{"compound": "Ca2NF", "space_group": "Pmmn", "system": "(001) surface", "method": "DD-RSH-CAM, as a correction to r²SCAN", "DD-RSH-CAM ionization potential of the most stable surface [eV]": 2.62, "electron affinity (EA) from the DD-RSH-CAM hybrid functional [eV]": -1.27}
{"compound": "Cs8Pb7SnO12(110) surface", "space_group": "No. 6", "method": "DD-RSH-CAM, as a correction to r²SCAN", "remark": "a learned potential puts a cut that couldn't be used 0.32 J/m² lower", "DD-RSH-CAM ionization potential of the most stable surface [eV]": 5.20, "electron affinity (EA) from the DD-RSH-CAM hybrid functional [eV]": 0.93}